{"formula": "beta-LiUO2(AsO4)", "sg": "P-1", "xc": "r2SCAN", "dNN(As–O) [angstrom]": 1.67, "dNN(U–O) [angstrom]": 1.79, "dNN(Li–O) [angstrom]": 2.00}
{"formula": "NbO5As", "sg": "#85", "xc": "r2SCAN", "dNN(As–O) [angstrom]": 1.68, "dNN(Nb–O) [angstrom]": 1.77}
{"formula": "V5Ti3O16", "sg": "#8", "xc": "r²SCAN+U", "dNN(V–O) [angstrom]": 1.84, "dNN(Ti–O) [angstrom]": 1.91}
{"formula": "Ga2TeSe4", "sg": "#87", "xc": "r²SCAN+rVV10", "dNN(Ga–Se) [angstrom]": 2.43, "dNN(Te–Se) [angstrom]": 2.83}